{"compound": "SrMn2F6", "space_group": "C2/m, no. 12", "system": "Mn-site Au, 1 of 8 replaced", "method": "r²SCAN+rVV10", "remark": "not the ground state", "total spin moment per cell [μ_B]": 34, "highest spin moment of any atom [μ_B]": 4.337}
{"compound": "Li2CaZrAs4", "space_group": "P4mm, no. 99", "system": "neutral Zr vacancy, supercell size: 32 atoms", "method": "r2SCAN meta-GGA", "average nearest-neighbor outward relaxation at the defect site [Å]": 0.033, "maximum host-atom displacement [Å]": 0.133}
{"compound": "Zn4S3Se", "space_group": "Cm, no. 8", "system": "neutral S vacancy (site 1 of 6), 32-atom cell, μi = μi(pure element)", "method": "DFT (PBEsol)", "formation energy E_f [eV]": 3.7}
{"compound": "CdHg3S4", "space_group": "Pmn2_1, no. 31", "method": "GW (G0W0@HSE06)", "calculated maximum gap around the Fermi energy [eV]": 0.678, "calculated occupied-unoccupied gap [eV]": 0.678}
{"compound": "MoB3", "space_group": "R-3m, no. 166", "system": "B-site Al, 1 of 24 replaced", "method": "r2SCAN meta-GGA", "cell parameter a [Å]": 5.301, "lattice parameter c [Å]": 9.372, "average distance from the dopant site to its 3 nearest neighbors [Å]": 2.001, "ΔV/V (per-atom volumes) [%]": 3.513}
{"compound": "Ca2Pd3Sb", "space_group": "P63/mmc", "system": "(10-10) surface, 4.8 Å film", "method": "HSE06 hybrid DFT", "calculated band gap Eg [eV]": 0.0}
{"compound": "Sr2SbBr", "space_group": "I4_1/amd, no. 141", "system": "(100) slab, 9.7 Å thick", "method": "PET-OMAD-S (machine-learned potential)", "specific surface energy [J/m2]": 0.3}
{"compound": "MoIr3", "space_group": "P6_3/mmc, no. 194", "system": "Ir-site Be, 1 of 18 replaced", "method": "r2SCAN meta-GGA", "energy of substitution [eV]": 0.6}
{"compound": "MgCd3Te2Se2", "space_group": "Cmm2, no. 35", "method": "DFT-LDA", "calculated band gap Eg [eV]": 0.8}
{"compound": "RuCu3Ni5", "space_group": "Imm2, no. 44", "method": "HSE06 hybrid DFT", "remark": "doubtful: the cell isn't fully relaxed", "D(E) averaged from about 0.4 eV below to about 0.4 eV above EF [states/eV per atom]": 0.373, "electron spin polarization in an energy window around EF [%]": -37.17, "highest spin moment of any atom [μ_B]": 1.650, "alloy formation enthalpy from the I4/mmm parent compounds RuNi8 and RuCu8 [meV atom⁻¹]": 34.21}
{"compound": "EuZn2Sn2", "space_group": "P4/nmm, no. 129", "system": "(100) slab, 6.8 Å thick", "method": "DFT (PBEsol)", "specific surface energy [J/m2]": 0.7}
{"compound": "Ti6VCrMn8", "space_group": "I4/mmm, no. 139", "method": "DFT (PBEsol)", "G_VRH [GPa]": 88.99, "Young's modulus E in the Hill approximation [GPa]": 234.9, "highest Γ-point phonon frequency of the simulation cell [cm-1]": 362.9, "alloy formation enthalpy from the P4/mmm parent compounds Ti3VMn4 and Ti3CrMn4 [meV atom⁻¹]": -3.113, "Poisson's ratio (Voigt–Reuss–Hill average)": 0.320, "aggregate compressional wave velocity VP [km/s]": 6.911}
{"compound": "CsCuAs", "space_group": "C2/m, no. 12", "method": "DFT (PBEsol)", "bulk elastic modulus [GPa]": 23}
{"compound": "Ag5Ga4", "space_group": "I4/mmm, no. 139", "system": "(110) slab, 21.0 Å thick", "method": "WC", "D(E) averaged from about 0.2 eV below to about 0.2 eV above EF [states/eV per atom]": 0.309}
{"compound": "Hf4S4SeTe3", "space_group": "P3m1", "system": "P substituting for S (site 2 of 4), 1 in 12", "method": "rVV10", "D(E) averaged from about 0.4 eV below to about 0.4 eV above EF [states/eV per atom]": 0.263}
{"compound": "CoNiSi", "space_group": "Pnma, no. 62", "system": "(001) slab, 10.5 Å thick", "method": "HISS", "D(E) averaged from about 0.2 eV below to about 0.2 eV above EF [states/eV per atom]": 0.328}